Formula; System; Functional; Remark; Quadrupole coupling eQVzz/h of ⁶⁹Ga [MHz]; Net spin on the atom (in its Voronoi cell) [electrons]
wurtzite GaN; As_N–Fᵢ center, charge 0, spin 1/2, about Cs symmetry, nucleus: Ga with 4 N at 1.97 to 2.01 Å and 1 F at 2.04 Å, 3.79 Å from the atom with the most spin, mean of 2 alike; DD-PBE0 on HSE06 geometries; this charge is never the stable one; -5.86; -0.001